Relaxed structures from a DFT study of S on C's site at the Si core of the Frank partial of vacancy type in SiC (P63mc)

They can include metastable forms and reference structures, such as a clean host or a free molecule. Learned potentials proposed many of the starting structures, and made any amorphous part.

The defect in the dipole's cell (C359SSi360), relaxed in r2SCAN:
720
Lattice="15.9459 -19.0004 0.0069 16.0182 19.0004 0.1043 0 0 12.3107" pbc="T T T"
C 14.191 -6.487 0.045
C 19.472 -6.55 0.059
Si 15.973 -5.929 0.058
C 16.023 -4.06 0.088
C 21.222 -4.006 0.068
C 10.705 -3.707 0.06
Si 17.78 -3.434 0.087
Si 12.543 -3.335 0.09
C 17.863 -1.565 0.11
Si 16.122 -0.931 0.127
Si 21.314 -0.874 0.098
C 16.11 0.932 0.146
C 21.228 0.93 0.134
Si 19.513 1.554 0.127
C 8.987 2.865 0.113
C 14.29 3.412 0.141
C 19.488 3.423 0.113
Si 10.733 3.745 0.142
Si 21.258 3.97 0.103
Si 16.032 4.058 0.124
C 10.69 5.607 0.108
Si 7.119 5.742 0.064
C 21.28 5.84 0.091
C 16.011 5.932 0.105
Si 12.462 6.373 0.107
Si 17.776 6.569 0.097
C 7.127 7.655 0.063
C 12.472 8.253 0.091
C 17.77 8.463 0.083
Si 10.668 8.673 0.082
Si 15.996 9.078 0.084
C 10.672 10.559 0.067
C 12.686 -1.51 0.165
Si 10.976 -0.869 0.219
Si 14.38 1.552 0.177
C 11.038 0.92 0.276
Si 9.219 1.023 0.388
Si 6.356 0.228 1.223
C 7.997 -3.319 1.407
Si 4.461 -2.307 1.426
C 4.496 -0.358 1.353
Si 0.8 0.326 1.449
C 16.791 -16.752 1.486
C 18.622 -14.201 1.525
C 13.24 -14.036 1.518
Si 15.034 -13.489 1.524
Si 20.407 -13.523 1.549
C 15.045 -11.569 1.547
C 9.734 -11.099 1.528
Si 13.286 -10.822 1.542
C 7.945 -8.389 1.507
Si 11.511 -8.147 1.541
C 6.164 -5.676 1.48
Si 7.969 -5.227 1.465
C 2.633 -2.902 1.457
C 6.351 2.285 1.48
Si 2.668 2.876 1.478
C 20.401 -11.591 1.573
Si 18.605 -11.001 1.562
C 18.595 -9.098 1.578
C 13.265 -8.929 1.556
C 23.922 -8.729 1.602
Si 16.823 -8.458 1.574
Si 22.086 -8.348 1.593
C 16.839 -6.568 1.595
C 22.072 -6.473 1.604
C 11.516 -6.264 1.555
Si 23.857 -6.039 1.605
Si 18.599 -5.938 1.603
Si 13.333 -5.831 1.585
C 18.64 -4.066 1.622
C 13.392 -3.982 1.625
S 23.871 -3.924 1.609
Si 15.173 -3.416 1.631
Si 20.375 -3.387 1.622
Si 9.814 -3.011 1.602
C 29.125 -2.924 1.597
Si 25.718 -2.745 1.607
C 20.477 -1.54 1.638
Si 24.17 -1.02 1.603
Si 18.712 -0.926 1.649
C 30.911 -0.302 1.579
C 25.291 0.466 1.572
Si 27.203 0.534 1.588
C 27.378 2.521 1.605
Si 29.193 3.027 1.605
Si 8.038 3.305 1.627
C 22.102 3.346 1.641
Si 23.887 3.788 1.613
C 8.031 5.219 1.614
C 23.938 5.643 1.616
C 13.373 5.842 1.649
C 18.642 5.932 1.637
Si 25.758 5.999 1.622
Si 9.778 6.094 1.639
Si 15.13 6.536 1.642
Si 20.423 6.498 1.629
C 9.796 7.985 1.625
Si 7.983 8.367 1.604
C 15.125 8.425 1.627
C 20.42 8.385 1.619
Si 23.995 8.718 1.618
Si 13.335 8.941 1.626
Si 18.66 9.073 1.619
C 13.32 10.846 1.611
C 18.643 10.974 1.607
Si 11.516 11.299 1.607
Si 22.203 11.411 1.605
Si 16.863 11.633 1.607
C 11.495 13.225 1.6
C 16.844 13.556 1.594
Si 13.231 14.099 1.598
Si 18.643 14.173 1.585
Si 14.992 16.763 1.581
C 15.27 -1.553 1.668
Si 13.544 -0.913 1.7
C 13.559 0.928 1.728
C 18.668 0.931 1.668
Si 22.183 1.481 1.679
Si 16.942 1.565 1.68
C 11.677 3.323 1.692
C 16.891 3.441 1.664
Si 13.41 3.99 1.677
Si 18.643 4.055 1.652
C 9.947 -1.178 1.788
Si 11.822 1.507 1.789
C 8.761 -0.069 2.037
C 7.282 -0.562 2.608
Si 7.181 -2.513 2.901
Si 3.571 0.304 2.928
C 14.053 -16.689 3.035
Si 15.88 -16.097 3.032
Si 8.846 -7.852 3.045
C 8.831 -5.951 3.022
Si 5.314 -4.95 3.013
C 5.347 -3.004 2.974
C 1.728 -0.324 2.974
C 3.591 2.237 3.007
Si 5.406 2.905 3.028
C 15.919 -14.171 3.058
Si 17.715 -13.558 3.068
Si 12.386 -13.297 3.061
C 17.719 -11.637 3.095
C 12.388 -11.381 3.078
Si 15.941 -10.971 3.09
Si 21.26 -10.898 3.124
Si 10.638 -10.571 3.069
C 15.934 -9.074 3.107
C 21.244 -9.008 3.134
C 10.6 -8.677 3.075
Si 14.173 -8.366 3.101
Si 19.462 -8.441 3.125
C 14.191 -6.487 3.122
C 19.471 -6.55 3.142
Si 15.973 -5.929 3.136
Si 10.657 -5.572 3.094
Si 26.536 -5.251 3.144
C 10.705 -3.707 3.138
C 28.094 -0.266 3.13
Si 29.98 0.362 3.124
Si 24.459 1.271 3.116
C 24.714 3.102 3.146
Si 26.548 3.323 3.149
C 5.386 4.871 3.08
Si 7.119 5.742 3.141
C 7.127 7.655 3.14
C 10.672 10.559 3.148
C 21.305 10.843 3.145
C 15.976 10.983 3.149
Si 14.18 11.556 3.148
Si 19.541 11.583 3.143
C 14.15 13.498 3.138
C 19.53 13.505 3.126
Si 15.937 14.19 3.132
C 15.913 16.119 3.12
Si 17.737 16.752 3.101
Si 24.815 -8.077 3.175
C 24.804 -6.19 3.162
Si 21.216 -5.877 3.161
C 16.023 -4.06 3.164
C 21.221 -4.006 3.169
Si 17.78 -3.434 3.166
Si 12.543 -3.335 3.168
C 26.519 -3.305 3.163
Si 28.212 -2.297 3.154
C 17.863 -1.565 3.189
C 12.686 -1.51 3.243
C 23.132 -1.404 3.164
Si 16.122 -0.931 3.206
Si 21.314 -0.873 3.18
C 16.11 0.932 3.225
C 21.231 0.93 3.213
Si 19.515 1.554 3.206
C 8.987 2.865 3.191
C 14.29 3.412 3.219
C 19.489 3.423 3.19
Si 10.733 3.745 3.22
Si 21.259 3.969 3.181
Si 16.032 4.058 3.203
C 26.611 5.25 3.16
C 10.69 5.607 3.185
C 21.281 5.84 3.168
C 16.011 5.932 3.183
Si 23.08 6.32 3.157
Si 12.462 6.373 3.185
Si 17.776 6.569 3.175
C 23.079 8.2 3.156
C 12.472 8.253 3.168
C 17.77 8.463 3.161
Si 10.668 8.673 3.163
Si 21.324 8.949 3.156
Si 15.996 9.078 3.163
Si 10.976 -0.869 3.297
Si 14.38 1.552 3.255
Si 22.862 -3.22 3.373
C 11.038 0.92 3.354
Si 9.219 1.023 3.466
Si 6.356 0.228 4.301
C 4.496 -0.358 4.431
Si 7.969 -5.227 4.543
C 7.997 -3.319 4.484
C 2.633 -2.902 4.535
Si 4.461 -2.307 4.503
Si 0.799 0.325 4.527
C 16.791 -16.752 4.564
C 18.621 -14.201 4.603
C 13.241 -14.034 4.596
Si 15.035 -13.488 4.602
Si 20.407 -13.524 4.628
C 15.045 -11.568 4.625
C 9.734 -11.098 4.605
Si 18.605 -11.001 4.641
Si 13.286 -10.822 4.62
C 13.265 -8.929 4.633
C 7.945 -8.389 4.584
Si 11.511 -8.147 4.619
C 11.516 -6.264 4.633
C 6.164 -5.676 4.558
C 6.351 2.285 4.557
Si 2.668 2.876 4.556
C 20.401 -11.593 4.653
C 18.594 -9.098 4.657
C 23.921 -8.757 4.689
Si 16.822 -8.459 4.653
Si 22.113 -8.316 4.675
C 16.836 -6.57 4.673
C 22.112 -6.443 4.684
Si 18.595 -5.94 4.685
Si 13.333 -5.831 4.663
Si 23.854 -5.721 4.698
C 18.625 -4.069 4.704
C 13.392 -3.982 4.702
C 23.852 -3.896 4.722
Si 15.173 -3.416 4.708
Si 20.355 -3.399 4.723
Si 9.814 -3.011 4.68
Si 25.492 -2.927 4.699
C 29.129 -2.929 4.684
C 15.27 -1.553 4.746
C 20.477 -1.548 4.718
Si 24.219 -1.036 4.701
Si 18.716 -0.927 4.729
C 30.911 -0.303 4.657
C 25.306 0.472 4.652
Si 27.205 0.536 4.67
C 18.671 0.93 4.746
C 27.381 2.525 4.683
Si 29.194 3.029 4.683
Si 8.037 3.305 4.705
C 22.101 3.348 4.72
C 16.892 3.441 4.742
Si 23.887 3.79 4.692
Si 18.644 4.053 4.73
C 8.03 5.219 4.692
C 23.939 5.644 4.694
C 13.372 5.843 4.728
C 18.642 5.931 4.715
Si 25.758 6 4.7
Si 9.779 6.094 4.718
Si 15.129 6.537 4.72
Si 20.423 6.497 4.707
C 9.799 7.981 4.703
Si 7.982 8.362 4.687
C 15.124 8.425 4.704
C 20.42 8.385 4.696
Si 23.995 8.718 4.696
Si 13.334 8.942 4.705
Si 18.66 9.073 4.697
C 13.321 10.846 4.689
C 18.643 10.974 4.685
Si 11.517 11.304 4.688
Si 22.203 11.411 4.682
Si 16.863 11.633 4.685
C 11.493 13.226 4.676
C 16.844 13.556 4.672
Si 13.227 14.097 4.677
Si 18.643 14.173 4.662
Si 14.991 16.762 4.663
Si 13.544 -0.913 4.778
C 13.559 0.928 4.806
Si 22.193 1.484 4.76
Si 16.944 1.564 4.759
C 11.677 3.323 4.769
Si 13.409 3.99 4.755
C 9.947 -1.178 4.866
Si 11.822 1.508 4.867
C 8.761 -0.07 5.115
C 7.282 -0.562 5.686
Si 7.181 -2.513 5.979
Si 3.57 0.304 6.006
C 14.052 -16.69 6.113
Si 15.878 -16.098 6.11
C 15.919 -14.172 6.136
Si 17.714 -13.558 6.146
Si 12.386 -13.296 6.139
Si 10.638 -10.571 6.147
Si 8.846 -7.852 6.123
C 8.831 -5.951 6.099
Si 5.314 -4.95 6.09
C 5.347 -3.004 6.051
C 1.727 -0.325 6.052
C 3.591 2.237 6.085
Si 5.406 2.904 6.106
C 17.718 -11.638 6.173
C 12.388 -11.381 6.155
Si 15.941 -10.971 6.168
Si 21.262 -10.891 6.199
C 15.933 -9.074 6.185
C 21.249 -9 6.206
C 10.6 -8.677 6.152
Si 14.173 -8.366 6.179
Si 19.467 -8.438 6.201
Si 24.802 -8.043 6.228
C 14.19 -6.488 6.2
C 19.475 -6.549 6.218
C 24.8 -6.171 6.222
Si 15.972 -5.93 6.215
Si 21.225 -5.868 6.228
Si 10.657 -5.572 6.171
Si 26.522 -5.25 6.225
C 16.019 -4.06 6.244
C 21.245 -4.003 6.237
C 10.705 -3.707 6.215
Si 17.776 -3.434 6.248
Si 12.543 -3.335 6.245
C 26.493 -3.321 6.223
Si 28.172 -2.312 6.218
C 23.145 -1.423 6.23
C 28.089 -0.268 6.206
Si 29.974 0.358 6.202
Si 24.464 1.27 6.182
C 24.715 3.104 6.224
Si 26.549 3.324 6.226
C 5.386 4.87 6.158
C 26.611 5.252 6.237
Si 7.118 5.741 6.219
C 21.281 5.841 6.246
Si 23.08 6.321 6.235
C 7.126 7.651 6.22
C 23.079 8.201 6.234
C 12.47 8.256 6.246
C 17.77 8.463 6.239
Si 10.664 8.681 6.24
Si 21.324 8.949 6.233
Si 15.996 9.078 6.24
C 10.665 10.566 6.224
C 21.305 10.843 6.223
C 15.976 10.982 6.227
Si 14.18 11.555 6.227
Si 19.541 11.583 6.221
C 14.149 13.497 6.216
C 19.53 13.505 6.204
Si 15.935 14.19 6.21
C 15.913 16.118 6.198
Si 17.736 16.751 6.179
Si 22.983 -3.304 6.259
C 17.862 -1.565 6.266
C 12.686 -1.51 6.32
Si 16.123 -0.931 6.284
Si 21.342 -0.894 6.26
C 16.11 0.932 6.302
C 21.24 0.919 6.29
Si 19.524 1.548 6.284
Si 14.38 1.552 6.333
C 8.987 2.865 6.268
C 14.29 3.412 6.297
C 19.49 3.42 6.268
Si 10.733 3.745 6.298
Si 21.258 3.97 6.259
Si 16.032 4.057 6.28
C 10.69 5.606 6.263
C 16.011 5.932 6.261
Si 12.461 6.375 6.263
Si 17.776 6.569 6.252
Si 10.976 -0.869 6.375
C 11.037 0.92 6.431
Si 9.219 1.023 6.543
Si 6.355 0.227 7.379
C 4.496 -0.358 7.509
C 16.79 -16.753 7.642
C 6.164 -5.676 7.636
Si 7.969 -5.227 7.62
C 7.997 -3.319 7.562
C 2.634 -2.903 7.613
Si 4.461 -2.307 7.581
Si 0.797 0.324 7.604
C 6.351 2.284 7.635
Si 2.667 2.876 7.633
C 18.621 -14.201 7.68
C 13.241 -14.035 7.674
Si 15.034 -13.488 7.679
Si 20.407 -13.522 7.704
C 15.045 -11.569 7.702
C 20.401 -11.59 7.729
C 9.734 -11.098 7.683
Si 18.605 -11 7.717
Si 13.286 -10.822 7.698
C 18.595 -9.098 7.733
C 13.265 -8.929 7.711
Si 16.824 -8.458 7.729
C 7.945 -8.389 7.662
Si 22.115 -8.31 7.749
Si 11.51 -8.148 7.697
C 11.515 -6.265 7.711
Si 13.332 -5.831 7.741
C 30.908 -0.305 7.734
C 25.299 0.466 7.724
Si 27.199 0.533 7.742
C 16.844 13.555 7.749
Si 18.643 14.172 7.74
Si 14.982 16.76 7.736
C 23.923 -8.749 7.758
C 16.838 -6.569 7.75
C 22.115 -6.44 7.759
Si 18.599 -5.937 7.758
Si 23.863 -5.713 7.761
C 18.635 -4.066 7.778
C 13.39 -3.982 7.78
C 23.851 -3.897 7.765
Si 15.17 -3.416 7.786
Si 20.381 -3.399 7.777
Si 9.814 -3.011 7.758
Si 25.491 -2.945 7.763
C 29.117 -2.93 7.753
C 15.269 -1.553 7.823
C 20.479 -1.547 7.793
Si 24.219 -1.058 7.758
Si 18.721 -0.929 7.804
C 18.672 0.929 7.823
Si 22.191 1.484 7.84
Si 16.946 1.564 7.835
C 27.38 2.524 7.76
Si 29.193 3.028 7.76
Si 8.038 3.305 7.783
C 11.677 3.323 7.847
C 22.1 3.349 7.797
C 16.892 3.44 7.819
Si 23.886 3.791 7.768
Si 13.409 3.991 7.832
Si 18.645 4.052 7.807
C 8.031 5.218 7.769
C 23.938 5.645 7.771
C 13.372 5.843 7.805
C 18.642 5.93 7.792
Si 25.758 6 7.778
Si 9.779 6.096 7.795
Si 15.129 6.537 7.798
Si 20.423 6.498 7.784
C 9.798 7.983 7.78
Si 7.983 8.369 7.759
C 15.124 8.425 7.782
C 20.42 8.385 7.774
Si 23.995 8.718 7.774
Si 13.333 8.943 7.782
Si 18.66 9.073 7.775
C 13.32 10.845 7.767
C 18.644 10.974 7.762
Si 11.514 11.305 7.762
Si 22.203 11.411 7.76
Si 16.863 11.632 7.762
C 11.495 13.223 7.756
Si 13.222 14.097 7.753
C 9.947 -1.178 7.944
Si 13.543 -0.913 7.856
C 13.558 0.928 7.883
Si 11.822 1.507 7.944
C 8.761 -0.07 8.193
C 7.282 -0.562 8.764
C 5.347 -3.004 9.129
Si 7.181 -2.513 9.057
C 1.727 -0.325 9.129
Si 3.57 0.304 9.083
C 14.051 -16.69 9.19
Si 15.878 -16.098 9.187
C 15.919 -14.172 9.214
Si 17.714 -13.558 9.223
Si 12.386 -13.296 9.216
C 17.718 -11.638 9.25
C 12.388 -11.381 9.233
Si 15.941 -10.971 9.245
Si 10.637 -10.571 9.224
C 10.6 -8.677 9.23
Si 8.846 -7.852 9.2
C 8.831 -5.951 9.177
Si 10.657 -5.572 9.249
Si 5.314 -4.95 9.168
Si 24.46 1.271 9.244
C 3.591 2.237 9.162
Si 5.406 2.904 9.183
C 5.386 4.87 9.235
Si 21.262 -10.891 9.274
C 15.933 -9.074 9.262
C 21.249 -9 9.281
Si 14.173 -8.366 9.256
Si 19.467 -8.438 9.276
Si 24.802 -8.044 9.292
C 14.19 -6.488 9.277
C 19.475 -6.549 9.294
C 24.8 -6.171 9.299
Si 15.972 -5.93 9.291
Si 21.225 -5.868 9.293
Si 26.522 -5.25 9.299
C 16.019 -4.06 9.319
C 21.245 -4.003 9.31
C 10.705 -3.707 9.293
Si 17.776 -3.434 9.316
Si 12.543 -3.335 9.323
Si 22.983 -3.304 9.271
C 26.493 -3.322 9.3
Si 28.171 -2.312 9.288
C 17.862 -1.565 9.342
C 23.144 -1.422 9.299
Si 21.341 -0.894 9.328
C 28.087 -0.268 9.282
Si 29.972 0.358 9.277
C 8.987 2.865 9.346
C 24.713 3.103 9.301
Si 26.548 3.323 9.303
C 19.49 3.42 9.346
Si 21.258 3.971 9.335
C 26.61 5.251 9.315
C 10.69 5.606 9.34
Si 7.118 5.741 9.295
C 21.28 5.841 9.324
C 16.011 5.932 9.338
Si 23.08 6.321 9.313
Si 12.461 6.375 9.34
Si 17.776 6.569 9.329
C 7.126 7.651 9.294
C 23.079 8.2 9.312
C 12.47 8.256 9.324
C 17.77 8.463 9.316
Si 10.664 8.681 9.316
Si 21.324 8.949 9.311
Si 15.996 9.078 9.317
C 10.665 10.566 9.301
C 21.305 10.843 9.301
C 15.976 10.982 9.304
Si 14.18 11.555 9.302
Si 19.541 11.583 9.298
C 14.149 13.497 9.292
C 19.53 13.505 9.282
Si 15.935 14.19 9.286
C 15.913 16.117 9.272
Si 17.736 16.751 9.255
C 12.686 -1.51 9.398
Si 16.123 -0.931 9.36
C 16.11 0.932 9.379
C 21.237 0.919 9.369
Si 19.522 1.548 9.361
Si 14.38 1.552 9.41
C 14.29 3.412 9.374
Si 10.733 3.745 9.375
Si 16.032 4.057 9.357
Si 10.976 -0.869 9.452
C 11.037 0.92 9.509
Si 9.219 1.023 9.621
Si 6.355 0.228 10.456
C 7.997 -3.319 10.64
C 4.496 -0.358 10.586
C 16.79 -16.752 10.719
C 7.945 -8.389 10.74
C 6.164 -5.676 10.714
Si 7.969 -5.227 10.698
C 2.633 -2.902 10.69
Si 4.461 -2.307 10.658
Si 0.798 0.325 10.681
C 6.351 2.285 10.713
Si 2.668 2.876 10.711
C 18.621 -14.201 10.758
C 13.241 -14.035 10.751
Si 15.034 -13.488 10.757
Si 20.407 -13.524 10.78
C 15.045 -11.569 10.78
C 20.401 -11.592 10.804
C 9.734 -11.098 10.761
Si 18.605 -11.001 10.794
Si 13.286 -10.822 10.775
C 18.594 -9.098 10.809
C 13.265 -8.929 10.789
C 23.921 -8.757 10.826
Si 16.822 -8.459 10.806
Si 22.113 -8.316 10.822
Si 11.511 -8.147 10.775
C 16.836 -6.57 10.827
C 22.112 -6.443 10.834
C 11.516 -6.264 10.788
Si 18.595 -5.94 10.831
Si 13.333 -5.831 10.818
Si 23.854 -5.721 10.824
C 23.852 -3.896 10.807
Si 20.355 -3.4 10.831
Si 9.814 -3.011 10.835
Si 25.492 -2.927 10.827
C 29.129 -2.929 10.821
Si 24.219 -1.037 10.814
C 30.91 -0.303 10.811
C 25.299 0.474 10.8
Si 27.201 0.536 10.817
C 27.38 2.524 10.838
Si 29.194 3.028 10.837
Si 23.886 3.789 10.845
C 8.03 5.219 10.847
C 23.938 5.643 10.849
Si 7.982 8.362 10.832
C 13.321 10.846 10.844
C 18.643 10.974 10.84
Si 11.517 11.304 10.836
Si 22.203 11.411 10.838
Si 16.863 11.633 10.84
C 11.493 13.226 10.835
C 16.844 13.556 10.827
Si 13.227 14.098 10.829
Si 18.643 14.173 10.817
Si 14.991 16.762 10.809
C 18.624 -4.069 10.851
C 13.392 -3.982 10.858
Si 15.173 -3.416 10.863
C 15.27 -1.553 10.9
C 20.477 -1.548 10.869
Si 13.544 -0.913 10.933
Si 18.715 -0.927 10.88
C 18.669 0.929 10.9
Si 22.185 1.485 10.915
Si 16.943 1.564 10.912
Si 8.038 3.305 10.86
C 11.677 3.323 10.925
C 22.1 3.349 10.874
C 16.891 3.441 10.897
Si 13.409 3.99 10.91
Si 18.644 4.054 10.884
C 13.372 5.843 10.882
C 18.642 5.931 10.87
Si 25.758 6 10.855
Si 9.779 6.094 10.872
Si 15.129 6.537 10.875
Si 20.423 6.498 10.862
C 9.799 7.981 10.857
C 15.125 8.425 10.859
C 20.42 8.385 10.852
Si 23.995 8.718 10.851
Si 13.334 8.942 10.858
Si 18.66 9.073 10.852
C 9.947 -1.178 11.021
C 13.559 0.928 10.961
Si 11.822 1.508 11.022
C 8.761 -0.07 11.27
C 7.282 -0.562 11.841
Si 7.181 -2.513 12.134
Si 5.314 -4.95 12.245
Si 22.862 -3.22 12.157
C 5.347 -3.004 12.207
C 1.728 -0.324 12.207
Si 3.571 0.304 12.161
C 3.591 2.237 12.24
C 14.053 -16.689 12.267
Si 15.88 -16.097 12.265
C 15.919 -14.171 12.291
Si 17.715 -13.558 12.301
Si 12.386 -13.297 12.294
C 17.719 -11.637 12.327
C 12.388 -11.381 12.311
Si 15.941 -10.971 12.323
Si 21.26 -10.898 12.35
Si 10.637 -10.571 12.302
C 15.934 -9.074 12.34
C 10.6 -8.677 12.308
Si 14.173 -8.366 12.334
Si 24.815 -8.077 12.344
Si 8.846 -7.852 12.278
C 8.831 -5.951 12.255
Si 10.657 -5.572 12.327
Si 24.454 1.272 12.323
Si 5.406 2.905 12.261
C 5.386 4.871 12.313
Si 17.737 16.752 12.333
C 21.244 -9.008 12.353
Si 19.462 -8.441 12.352
C 24.804 -6.191 12.359
Si 21.217 -5.877 12.36
Si 26.536 -5.251 12.38
C 26.519 -3.305 12.359
Si 28.212 -2.297 12.352
C 23.132 -1.404 12.366
C 28.092 -0.266 12.357
Si 29.979 0.362 12.355
C 24.713 3.101 12.379
Si 26.547 3.322 12.38
C 26.61 5.25 12.393
Si 23.08 6.32 12.39
C 23.079 8.2 12.39
Si 21.324 8.949 12.389
C 21.305 10.843 12.378
C 15.976 10.983 12.382
Si 14.18 11.556 12.38
Si 19.541 11.583 12.376
C 14.15 13.498 12.37
C 19.53 13.505 12.359
Si 15.937 14.19 12.364
C 15.913 16.119 12.35
